DFT results

formula, case, theory, result
adsorbed CNH2 on Rh(111) with preadsorbed C at 4.0 atoms/nm², 1.01 nm² cell, rev-vdW-DF2, shortest adsorbate-to-substrate C–Rh bond distance 1.94 angstrom; adsorbate C–N bond length 1.33 angstrom; adsorbate N–H bond length 1.02 angstrom
CH2OH adsorbate on the Al/Rh-terminated RhAl(110) facet, -, rev-vdW-DF2, shortest adsorbate-to-substrate C–Rh bond distance 2.13 angstrom; shortest adsorbate-to-substrate O–Al bond distance 1.96 angstrom; adsorbate C–H bond length 1.10 angstrom; adsorbate C–O bond length 1.51 angstrom; adsorbate O–H bond length 0.98 angstrom